Calculated properties

Task: estimate the ωB97M-V/SMD//B3LYP-D4 result for the aqueous oxidation of the Si-As bond of SiH2(OH)-AsH2 (a cluster model of arsenic-doped silicon) by H2O2 with HF (3 additional explicit water molecules, 1 M preassociated etchant, stepwise oxidation) (remark: this method missed its lab check; no saddle was found, so a constrained structure stands in for it).
Answer: electronic energy of the first transition state relative to the separated reactants (Si-O forms and H transfer) 42.2 kJ/mol

Q: What does ωB97M-V/SMD//B3LYP-D4 give for the aqueous cleavage of the Si-O bond of Si-OH at a corner of the cage Si4O6, whose other corners bear H (a cluster model of SiO2) by HF2⁻ (associative pathway, 3 additional explicit waters, etchant concentration 1 mol/L) (remark: this method missed its lab check)?
A: The electronic energy of the first transition state relative to the separated reactants (Si-F forms) is -35.0 kJ/mol, the electronic energy of the second transition state relative to the separated reactants (Si-F forms and 3 H transfers) is -37.8 kJ/mol, the electronic energy of the second intermediate relative to the separated reactants (adduct) is -101.5 kJ/mol and the electronic energy of the third transition state relative to the separated reactants (Si-O breaks) is -74.0 kJ/mol.

Task: estimate the ωB97M-V/SMD//B3LYP-D4 result for the aqueous cleavage of the Si-N bond of SiF3-N(SiH3)2 (a cluster model of silicon nitride) by F⁻ (2 further explicit waters, etchant at 1 mol/L, associative path) (remark: this method missed its lab check; no saddle was found, so a constrained structure stands in for it).
Answer: electronic energy of the first transition state relative to the separated reactants (Si-F forms) -22.7 kJ/mol

Task: estimate the ωB97M-V/SMD//B3LYP-D4 result for neutral Si–Ge bond hydrolysis in SiH2(GeH3)–GeH3 (SiGe cluster model) in water (direct pathway with no adduct intermediate, in pure water, 2 extra water molecules treated explicitly) (remark: this method missed its lab check; no saddle was found, so a constrained structure stands in for it).
Answer: electronic energy of the first transition state relative to the separated reactants (Si-O forms, Si-Ge breaks and H transfer) 84.1 kJ/mol

Q: What does ωB97M-V/SMD//B3LYP-D4 give for the cleavage of the Si–Si bond in the Si cluster model Si(SiH3)(OH)2-SiH3 by aqueous HF2⁻ (cluster-continuum, 1 added explicit waters, etchant at 1 M, addition–elimination via an adduct) (remark: this method missed its lab check; the vibrations don't confirm a saddle; with so few waters the separated reactants lie too high, so the etchant seems too reactive)?
A: The electronic energy of the first transition state relative to the separated reactants (Si-F forms) is -16.3 kJ/mol.

Q: What does ωB97M-V/SMD//B3LYP-D4 give for the aqueous cleavage of the Hf-O bond of Hf(OH)F2-OHf(OH)3 (a cluster model of HfO2) by HF with H3O⁺ (3 further explicit waters, etchant at 1 mol/L, its parts already together, a path on which the metal first binds the new group) (remark: this method missed its lab check; a structure keeps a stray imaginary mode; includes the metal's uptake of water; the metal may hold too few waters; forms with a further bridge, which can be much lower, were left out)?
A: The electronic energy of the first transition state relative to the separated reactants (Hf-F forms) is -216.2 kJ/mol.